First-principles data

With B3LYP-D4/C-PCM with 12 explicit outer waters, we obtain for [Ge(C$_6$H$_4$O$_2$)(OH)$_4$]2- (solvent: water) (octahedral, singlet, ligand bound by 2 phenolic O; ligand, in any protonation state: catecholate) a mean bond length from Ge to the ligand's phenolic O of 1.958 Å, a Ge–O(H) bond length (avg.) of 1.896 Å, a H-bond count with outer waters (solute as donor) of 2 and a no. of H-bonds accepted from outer H₂O of 8.